Calculated properties

1. trigonal CdHgSeS (space group P3m1), superlattice with 3/3 periodicity: r²SCAN density 7.990 g/cc, mean NN distance 2.783 Å, unit cell dimension a 3.958 Å, cell length c 19.49 Å, average nearest-neighbor distance around Se (CN = 6) 2.845 Å, average nearest-neighbor distance around S (CN = 6) 2.764 Å
2. trigonal YLuAg2Te4 (space group P-3m1), superlattice with 1/1 periodicity: TASK hole effective mass mh* harmonically averaged over directions 0.277 m_e
3. cubic Y2CdAg (space group Fm-3m): PET-OMAD-S (machine-learned potential) atomic volume 24.0 A^3/atom
4. orthorhombic Ru2NiPt8Au (space group Pmm2), superlattice with 2/2 periodicity: PBEsol average nearest-neighbor distance around Au (CN = 12) 2.804 Å
5. Na2SrSeS (space group P-3m1), 4 + 4 superlattice: HSE06 computed Eg 3.38 eV
6. tetragonal Cs2Cd2PSb (space group P4mm): revTPSS computed Eg 0.00 eV
7. rhombohedral CuAgAl2O4 (space group R-3m), superlattice with 1/1 periodicity: SCAN+rVV10 CBM effective mass 0.77 m_e
8. tetragonal Ti2CrWMn2 (space group P4mm), superlattice with 1/1 periodicity: RPA@r2SCAN ΔEf -0.12 eV atom⁻¹
9. monoclinic Cs2NiRhS4 (space group P2/m), superlattice with 1/1 periodicity: r2SCAN+rVV10 (remark: doubtful: it includes the strain energy of another functional's geometry) ΔEf -0.84 eV atom⁻¹
10. cubic LaFeAl3 (space group Pm-3m): PBEsol bulk modulus B0 94 GPa
11. hexagonal Mg2Pt2AlGa (space group P-6m2), superlattice with 1/1 periodicity: BEEF-vdW ΔEf -0.71 eV atom⁻¹
12. hexagonal close-packed Ti: vdW-DF3-opt1 electronic density of states near the Fermi level (within about 0.4 eV) 1.292 states/eV per atom